Simulation summary

Q: What does DFT-PBE give for the (11-20) surface of VWN2 [P-6m2] (5.7 Å film)?
A: The surface energy is 2.54 J/m².

Q: What does DFT (LDA) give for a (001)-oriented C49 titanium disilicide surface (7.2 Å film)?
A: The surface energy is 2.00 J/m².

Q: What does DFT-r2SCAN give for a (001)-oriented Al9 Ir2 surface [P2_1/c] (8.7 Å film) (remark: doubtful: it includes the strain energy of another functional's geometry)?
A: The surface energy is 1.68 J/m².

Task: estimate the LAK result for a (11-20)-oriented Al2 As1 Bi1 surface [P3m1] (6.4 Å film) (remark: doubtful: it includes the strain energy of another functional's geometry).
Answer: surface energy 0.49 J/m²

Q: What does DFT (LDA) give for a (110)-oriented Co1 Ge1 Pd1 Si1 surface [P4mm] (4.6 Å film) (remark: doubtful: it includes the strain energy of another functional's geometry)?
A: The surface energy is 1.40 J/m².

Q: What does DFT-r2SCAN give for a (010)-oriented C1 Si1 Ti2 surface [Pmc2_1] (9.4 Å film)?
A: The surface energy is 2.27 J/m².

In the lab, TiO2 (rutile, P42/mnm) shows a mean surface energy of 2.2 J/m² (anhydrous surface).
Q: What does Buckingham (force field) give for a (100)-oriented columbite titanium dioxide surface (6.8 Å film)?
A: The surface energy is 2.42 J/m².

Q: What does DFT (LDA) give for a (001)-oriented scheelite hafnium germanate surface (7.9 Å film) (remark: doubtful: it includes the strain energy of another functional's geometry)?
A: The surface energy is 1.55 J/m².